First-principles data

| Formula | Symmetry | System | Theory | Remark | Result |
|---|---|---|---|---|---|
| TaRu$_{3}$Al$_{2}$ intermetallic | P4/mmm | - | HSE06 | - | electronic density of states near the Fermi level (within about 0.4 eV) 0.241 states/eV per atom |
| Hf$_{3}$RhCo$_{2}$ intermetallic | P4/mmm | neutral point defect $\mathrm{Vac_{Co}}$, 24-atom supercell, referenced to the pure elements | PET-OMat-S (machine-learned potential) | - | E$_{form}$ 1.39 eV |
| ordered PbS$_{0.25}$Se$_{0.75}$ (010) | C2/m | film thickness 8.6 Å | HSE06 | - | IP 4.99 eV |
| MgAg$_{3}$Ga$_{3}$ intermetallic | - | (10$\bar{1}$1)-oriented film, roughly 13 angstroms thick, using the ordered phase's crystallographic axes, outermost silver atoms replaced by zinc | PBEsol | doubtful | electronic density of states near the Fermi level (within about 0.2 eV) 0.351 states/eV per atom |
| Sc$_{5}$As$_{4}$S | I4/m | - | r2SCAN | - | a 8.574 Å; lattice parameter c 5.431 Å; mass density 4.629 g/cm^3; mean nearest-neighbour (NN) spacing 2.705 Å; minimum interatomic distance 2.702 Å |
| Sr$_{3}$AlGaAs$_{4}$ (strontium aluminum gallium arsenide) | Cm | - | r2SCAN | doubtful: the cell and its end members may not have kept one structure | energy relative to the composition-weighted average of Sr$_{3}$Ga$_{2}$As$_{4}$ and Sr$_{3}$Al$_{2}$As$_{4}$ in their C2/m forms 1.037 meV per atom |
| HfPdZn$_{2}$ intermetallic | F$\bar{4}$3m | (110)-oriented surface, film thickness 4.4 Å | MS-PBEl | - | work function φ 4.17 eV |
| IrAl$_{3}$ intermetallic | P6$_{3}$/mmc | - | optB86b-vdW | - | electronic density of states near the Fermi level (within about 0.4 eV) 0.226 states/eV per atom |
| TiCoSn intermetallic | P6$_{3}$/mmc | - | r2SCAN | - | electronic density of states near the Fermi level (within about 0.2 eV) 0.790 states/eV per atom |
| CuGe$_{2}$P$_{3}$ | Cc | point defect $\mathrm{Bi_{Ge}}$ (site 1 of 2), 1 in every 12 substituted | r2SCAN | - | a 6.584 Å; unit-cell edge length b 11.44 Å; lattice parameter c 6.608 Å; average nearest-neighbor distance at the 4-coordinate dopant site 2.654 Å; change in average atomic volume 2.709 % |
| Hf$_{4}$PdCu intermetallic | Cmmm | neutral point defect $\mathrm{Vac_{Cu}}$, 36-atom supercell, referenced to the pure elements | optPBE-vdW | doubtful: it includes the strain energy of another functional's geometry | E$_{form}$ 1.27 eV |
| Mg2Pb2Se3Te | P1 | (010) surface, 4.2 Å film | r2SCAN | - | CBM depth below vacuum 2.90 eV |